DFT results

crystal, symmetry, system, functional, result
Cu₁₁Sb₃, "Pm, no. 6", "point defect Va_Cu⁰ (site 4 of 11), simulation box of 28 atoms", r²SCAN+SOC, density of states within about 0.4 eV of the Fermi level 0.259 states/eV per atom
HfPt₇, "C2/m, no. 12", -, DFT-r2SCAN, density of states within about 0.4 eV of the Fermi level 0.765 states/eV per atom
Mo2W6Cr, Immm, -, r²SCAN+rVV10, density of states within about 0.4 eV of the Fermi level 0.499 states/eV per atom; energy of mixing from Mo8Cr and W8Cr in the I4/mmm structure -2.752 meV/atom
LaNiAgSi₂, "P4/nmm, no. 129", "point defect Va_Ag⁰, simulation box of 30 atoms", N12, density of states within about 0.4 eV of the Fermi level 0.469 states/eV per atom
CoNi₇Si₂Ge₂, "Pm, no. 6", -, r²SCAN+rVV10, density of states within about 0.4 eV of the Fermi level 0.437 states/eV per atom
Sr₄NiPt₁₁Ga₁₆, "I4mm, no. 107", -, DFT-r2SCAN, density of states within about 0.4 eV of the Fermi level 0.400 states/eV per atom
AlBiS₂, "P1̄, no. 2", -, DFT-PBEsol, density of states within about 0.4 eV of the Fermi level 0.119 states/eV per atom
BaGa, "I4/mmm, no. 139", "point defect Va_Ga⁰, simulation box of 64 atoms", DFT-PBEsol, density of states within about 0.4 eV of the Fermi level 0.704 states/eV per atom